Simulation summary

formula & symmetry & case & functional & remark & substitution energy [eV] \\
\hline
NbTi$_{2}$Si$_{3}$C$_{6}$ & P3m1, trigonal & In$_\text{Ti}$ defect (site 1 of 2), 1 in 6 & GGA-PBEsol & - & 2.26 \\
fcc Ir & Fm-3m & Mo substituting for Ir, 1 in 27 & vdW-DF-cx & doubtful: it includes the strain energy of another functional's geometry & -1.59 \\
cobalt metagermanate & C2/c, monoclinic & Al$_\text{Ge}$ defect, 1 in 8 & r²SCAN & doubtful & -3.50 \\
Sr$_{2}$Ru$_{2}$O$_{7}$ & I4$_{1}$/amd, tetragonal & Cl$_\text{O}$ defect (next to 4 Sr), 1 in 28 & MACE-MPA-0 (machine-learned potential) & - & 1.57 \\